r2SCAN+rVV10 run on rocksalt (RS) ZnO supercell with 8.33 substitutional Na atoms per 100 cation sites and 4.17 compensating vacancies per 100 O sites, fully relaxed, single Zn₄₄Na₄O₄₆ SQS (remark: this method missed its lab check) finished: ΔE relative to wurtzite = 65.1 meV per formula unit